At the PBEsol+D3(BJ) level, MgCdZn2S4 (P-42m, no. 111) (+2% biaxial strain in the (001) plane, other dimensions held) shows a theoretical E_g of 1.94 eV. According to GGA-PBEsol, face-centered cubic Pd (+0.8% uniaxial strain along [111]) has a theoretical E_g of 0.00 eV. As measured, unstrained Pd (Fm-3m) has a band gap of 0 eV (a metal, no gap). According to PBE0, Sr2ZrTiO6 (C2/m, no. 12) (-1.6% biaxial strain in the (001) plane) has a theoretical E_g of 4.96 eV. At the r2SCAN meta-GGA level, Li2HgBr4 (I-42m, no. 121) (at 1 GPa) shows a theoretical E_g of 2.80 eV. According to DFT-LDA, zinc-blende SiGe has a theoretical E_g of 0.45 eV. Experimentally, Si0.5Ge0.5 (alloy, amorphous) has an optical gap of 1.45 eV (film, hydrogenated a-Si,Ge:H, about 50 at.% Ge, glow discharge, Tauc plot). At the HSE06 hybrid DFT level, Sn5PbC4Ge2 (P1, no. 1) shows a theoretical E_g of 0.00 eV. According to HSEsol+SOC, Lu2InSn3O6 (C2/m, no. 12) (-3% biaxial strain in the (010) plane) has a theoretical E_g of 0.00 eV. At the DD-RSH-CAM level, Sn5SiN8 (Pm, no. 6) shows a theoretical E_g of 2.16 eV.